Calculated properties

rev-vdW-DF2 gives palladium dichloride (PdCl₂) in C2/m, #12 an average distance from the Pd site to its 4 nearest neighbors of 2.322 Å.